First-principles data

| Formula | Symmetry | Functional | Result |
|---|---|---|---|
| Ti2ZnN | R-3m | mBEEF | density of states within about 0.2 eV of the Fermi level 0.601 states/eV per atom; mean Fermi velocity 3.078 10⁵ m/s |
| Zr4Ga3Si5 | Cm | PBEsol | density of states within about 0.4 eV of the Fermi level 0.361 states/eV per atom; shear modulus (Hill average) 91.18 GPa; Young's modulus (Hill average) 220.7 GPa; Poisson's ratio (Hill average) 0.210; longitudinal speed of sound in a polycrystal 6.513 km/s; transverse speed of sound in a polycrystal 3.946 km/s |